Simulation summary

## SnMo3S2Se6 (space group P3m1)
HSE06+D3(BJ) results
calculated band gap: 0.00 eV

## Ba$_{2}$Sb$_{2}$O$_{7}$ (space group Imma)
r2SCAN+D3(BJ) results
calculated band gap: 1.92 eV

## InBN$_{2}$ (space group P$\bar{4}$m2), at a pressure of 3 GPa
WC results
calculated band gap: 0.81 eV

## Ca3MgAs2N6 (space group P1)
HSE results
calculated band gap: 3.83 eV